Calculated properties

Sn (tin) (space group #205), (110)-oriented surface, t_film = 4.2 Å by DFT (LDA) (remark: doubtful: it includes the strain energy of another functional's geometry) => γ_surf 0.6 J/m^2; vs experiment: Sn (I41/amd): mean surface energy = 0.673 J/m² (at melting point, in vacuum, zero creep)
Mg2SeTe (space group R-3m), (11-20) surface, 10.0 Å film by hybrid DFT (HSE06) => γ_surf 0.6 J/m^2
(010) Ca2Fe2Ge2N surface (space group #12), t_film = 5.9 Å by DFT (PBEsol) => γ_surf 1.7 J/m^2
La2NiRuO6 (space group P21/c), (010) surface, 5.6 Å film by r2SCAN+rVV10 (remark: doubtful: it includes the strain energy of another functional's geometry) => γ_surf 1.5 J/m^2